DFT results

amorphous InGaZnO4 cooled from the melt at 270 K/ps, Zn atom (neighbours O at 1.98, 2.03, 2.07, 2.16 and 2.45 Å; nearest metal Ga at 2.91 Å; 2.51 Å from the defect) at interstitial H (charge +1; as a hydroxyl; nearest metals In at 2.5 Å, Zn at 2.5 Å, Zn at 2.7 Å, Zn at 2.7 Å and In at 2.7 Å); r2SCAN ΔSCF (remark: not checked against measurements; a learned potential made the glass; without the cell's charged background, about 0.2 eV higher per unit of positive charge); Zn 2p chemical shift in binding energy, referenced to the average of all Zn sites in the defect-free film 0.78 eV
H_O in a-GaZnO (Ga:Zn = 1:2); HISS (remark: a learned potential made the glass; not checked against measurements; leaves out levels buried in the valence band; some of its traps are shallow in r2SCAN, and may ionise in a larger cell); σ of the occupied KS defect level over sites, charge -1 0.46 eV
pseudomorphic Ir on monolayer MoS2, 3 monolayers; r2SCAN+rVV10; vacuum level relative to the Fermi level 4.97 eV; closest film–substrate contact to S, first film layer 2.27 angstrom; average Bader charge of the first-layer atoms 0.02 e; magnitude of the Hirshfeld spin moment per top-layer atom 1.07 μB; first moment of the top layer's d-projected DOS relative to EF -1.88 eV
CrB-type tantalum monoboride, r2SCAN structure, axes c < a < b; hybrid DFT (HSE06); G/A (ballistic) across (001) 0.554 ×10¹⁵ S/m²; G/A (ballistic) across (100) 0.438 ×10¹⁵ S/m²; G/A (ballistic) across (010) 0.545 ×10¹⁵ S/m²; G/A (ballistic) across (110) 0.455 ×10¹⁵ S/m²; G/A (ballistic) across (101) 0.483 ×10¹⁵ S/m²; G/A (ballistic) across (011) 0.555 ×10¹⁵ S/m²
zinc-blende GeSi (space group F-43m), Pb on Ge's site, with the pure elements as reservoirs; hybrid DFT (HSE06) (remark: not checked against measurements); defect formation energy E^f for a mid-gap Fermi level 1.31 eV; defect charge state q (EF at midgap) 0.00 e; energy of formation for net charge 0 with the electron chemical potential at the VBM 1.31 eV
elementary step Ir(CH2CHCH2)(CO)3* → Ir(CH2CHCH)(CO)3* + H* at the Al/Ir-terminated (110) surface of IrAl; r2SCAN+rVV10//rev-vdW-DF2 (remark: this method puts whole depositions too far uphill); ΔE_rxn (species adsorbed separately) 0.04 eV
Fe_2/m-HfO2(-111) (clean surface), lowest form found, unreacted with the surface; rev-vdW-DF2 (remark: the same calculation in r2SCAN+rVV10 missed its lab check); energy per atom above the bulk-metal reference 2.44 eV; average energy per atom needed to remove all atoms of the cluster from the surface to vacuum as free atoms 2.60 eV
diamond cubic silicon, Vac_Si-F_i, charge 0, spin 1/2, about Cs symmetry, nucleus: Si with 4 Si at 2.34 to 2.37 Å, 6.06 Å from the atom with the most spin, mean of 2 alike; hybrid DFT (HSE06) (remark: the isotropic part lacks core polarization); ²⁹Si HFC Axx (principal value of smallest magnitude) -11.6 MHz; median-magnitude eigenvalue of A(²⁹Si) -11.7 MHz; largest-magnitude principal component of A(²⁹Si) -18.1 MHz
Te + Te system (two neutral atoms in free space), lowest electronic state found, relative to the separate atoms; scalar-relativistic LDA (remark: not checked against measurements); interaction energy at a separation of 0.35 Å 9749.4 eV; interaction energy at a separation of 0.4 Å 6836.3 eV; interaction energy at a separation of 0.45 Å 4938.0 eV; interaction energy at a separation of 0.5 Å 3650.6 eV; interaction energy at a separation of 0.6 Å 2051.9 eV; interaction energy at a separation of 0.7 Å 1212.1 eV
a-SiO2 with a surface OH coverage of 4.1 per nm², HfI4 adsorbed on a full inhibitor layer of (dimethylamino)trimethylsilane (bound by SiMe3(NMe2) + H* → SiC3H9* + C2H7N; 2.8 per nm²), less one molecule per cell,, 1.45 nm² cell; rev-vdW-DF2//r2SCAN+rVV10 (remark: not checked against measurements; one patch of a glass that a learned potential made; the slab has a lower form); molecular E_ads, negative for exothermic adsorption -0.48 eV
(001)Ge/Al2O3 structure, O atom (bonded to 4 Al at 1.82 to 1.96 Å; 2.7 Å into the amorphous Al2O3 from the interface) in a stack; HSE06 ΔSCF (remark: atoms' shifts narrowly missed their lab check; one small model of the interface); O 1s BE shift (reference: mean peak position inside the amorphous Al2O3 film) 0.72 eV
an O vacancy in a stack of amorphous HfO2 between Ti3AlC(001) electrodes, 1.8 Å from the electrode's outer plane at interface 1, at a site bonded to 1 Al + 2 Hf, 7.2×10¹³ per cm²; DFT-PBEsol (remark: one site in one model; the oxide holds a little charge at the Fermi level; only its sign was checked against measurements); change in electron barrier height, ΔΦB,n (positive = higher EWF) -0.01 eV
P + Pd system (two neutral atoms in free space), lowest electronic state found, spin-unrestricted; scalar-relativistic r2SCAN; number of excess majority-spin electrons at a distance of 2 Å 3
gas-phase reaction WO(NMe2)4 → WO(NMe2)3 + NMe2; r2SCAN-D4//PBE0-D3(BJ) (remark: not checked against measurements); enthalpy of bond dissociation at 298 K 214.2 kJ/mol
CH3CCHC(CH2)O + O → CH3CCHC(CH)O + OH reaction with all species adsorbed on Mo(321); RPBE//rev-vdW-DF2; activation energy relative to the separately adsorbed reactants 1.70 eV
O vacancy near the SiO2/Si3N4 interface, 5.2 Å into the amorphous SiO2 from interface 2, at a site bonded to 2 Si; hybrid DFT (HSE06) (remark: one site in one model); net spin polarization N↑ − N↓ in charge state +2 0.00 μB; minimum Si–Si distance across the vacancy (q = +2) 4.78 angstrom
wurtzite AlN (space group P63mc), Si on Al's site next to a vacancy of N, in its lowest form at each charge; hybrid DFT (HSE06) (remark: its two charges lie on unlike sites or axes; not checked against measurements); (+1/0) level relative to the valence band maximum 3.74 eV; pressure coefficient of the energy separation from the VBM up to the (+1/0) level 2 meV/GPa; pressure coefficient of the (+1/0) transition level relative to the conduction band, as depth below the CBM 42 meV/GPa
Cd + Sn system (two neutral atoms in free space), lowest electronic state found, spin-unrestricted; scalar-relativistic r2SCAN; number of excess majority-spin electrons at a distance of 0.35 Å 2; number of excess majority-spin electrons at a distance of 0.4 Å 2; number of excess majority-spin electrons at a distance of 0.45 Å 2; number of excess majority-spin electrons at a distance of 0.6 Å 0.00; number of excess majority-spin electrons at a distance of 0.7 Å 0.00; number of excess majority-spin electrons at a distance of 0.8 Å 0.00
reaction RhH(PF3)4(g) + SiH3CH3(g) → RhSi(s) + 4 PF3(g) + 3/2 H2(g) + CH4(g); rev-vdW-DF2 (remark: this method missed its lab check, putting depositions too far uphill); ΔE_rxn (electronic) -0.15 eV; thermodynamic driving force as ΔG of reaction at 200 °C, each gas at 1 bar -3.38 eV; thermodynamic driving force as ΔG of reaction at 300 °C, each gas at 1 bar -4.00 eV; thermodynamic driving force as ΔG of reaction at 400 °C, each gas at 1 bar -4.61 eV
amorphous Al2O3 with 7.2 OH per nm², reaction O-H* + SiMe2(tBu)(NMe2) → O-SiMe2(tBu)* + HNMe2 (SiMe2(tBu)(NMe2) = (tert-butyl)(dimethylamino)dimethylsilane), 1.11 nm² cell; r2SCAN+rVV10 (remark: this method missed its lab check on barriers; one patch of a glass that a learned potential made; the saddle may be that of another motion; the slab has a lower form); energy barrier with respect to the adsorbed state 1.21 eV; transition-state energy relative to the separated reactants 0.13 eV
CoSi2 (cobalt disilicide) (space group Fm-3m, no. 225), Cl_i; RPBE (remark: not checked against measurements; a host atom left its site as it relaxed; may depend on the cell's size); formation energy relative to the most stable Cl site in the extreme Co-rich limit, where a native defect has zero formation energy 2.39 eV; formation energy relative to the most stable Cl site in the extreme Si-rich limit, where a native defect has zero formation energy 3.03 eV; defect formation energy relative to the lowest-energy Cl site, with chemical potentials halfway between their extremes 2.58 eV
Ru(0001) surface with a 1/4 ML p(2×2) oxygen adlayer in hcp hollow sites, surface Ru atom (bonded to O and 9 Ru, and to I of the adsorbate; 1.1 Å below the adsorbate-free surface's top heavy atom; one of 4 alike) beside reacted SiI4 (split into ISi (on O and Ru) and 3 × I (on Ru)), coverage 0.99 per nm²; r2SCAN on r2SCAN+rVV10 geometries (remark: other products may be lower); atoms-in-molecules (AIM) charge on Ru in the ground state 0.25 e; atoms-in-molecules (AIM) charge on Ru with the core vacancy present and its charge counted -0.06 e; range of initial-state Ru 3d5/2 core-level shifts among like atoms (max − min) 0.11 eV
gas-phase dissociative electron attachment e⁻ + BCl2(NEtMe) → BCl(NEtMe)⁻ + Cl; ωB97M-V//ωB97X-D3(BJ) (remark: not checked against measurements); 0 K thermochemical limit for the reaction 4.60 eV
O vacancy near the interface of HfO2/SiO2 on the (001) surface of Si, 1.1 Å into the amorphous HfO2 from interface 2, the first interface of SiO2 with HfO2, total charge +1, reaction: H in the O vacancy → the vacancy + H on a nearby anion; DFT (r2SCAN) (remark: one path at one site in one model; the products have a lower arrangement; only H's modes are counted, with one too many at the saddle; not checked against measurements); zero-point energy contribution to the forward reaction barrier for hydrogen (¹H) 0.050 eV; ZPE correction to the forward barrier (D) 0.036 eV; ZPE(transition state) − ZPE(final state) for hydrogen -0.080 eV; ZPE(transition state) − ZPE(final state) for deuterium -0.057 eV; ZPE correction to the reaction energy (H) 0.131 eV; ΔZPE of reaction for D 0.092 eV